| Crystal | Symmetry | Functional | Remark | Bulk-to-shear modulus ratio | Compressional wave velocity [km/s] | vt [km/s] | Average sound speed v_avg [km/s] | TD [K] | Lower limit of lattice thermal conductivity [W/m-K] |
|---|---|---|---|---|---|---|---|---|---|
| ordered Mn3Ga0.5Al0.5 | P4/mmm | r²SCAN | metallic, and in good metals electrons carry most of the heat | 1.49 | 5.01 | 2.98 | 3.30 | 406 | 1.0 |